{"compound": "Co₂₁Ga₂B₆", "space_group": "Fm-3m", "method": "r²SCAN", "atomic volume [Å^3/atom]": 10}
{"compound": "Cd₄ZnGaN₂", "space_group": "P-6m2", "method": "r2SCAN+rVV10", "atomic volume [Å^3/atom]": 17}